Simulation summary

| compound | symmetry | functional | result |
|---|---|---|---|
| tetragonal V2CrRh9 | No. 123 | r²SCAN | relative change in magnetic moment per unit volumetric strain, (dM/M)/(dV/V) 2.75; bulk modulus under hydrostatic loading 259 GPa |
| orthorhombic LaTiSbO6 | No. 33 | r²SCAN | electron effective mass for density of states calculations 2.3 m₀; 300 K effective density of conduction-band states NC 9e+19 per cm³; energy separation to the next conduction band 0.00 eV; mh 5.2 m₀; valence band DOS mass 6.5 m₀; VB effective density of states at 300 K 4.2e+20 per cm³ |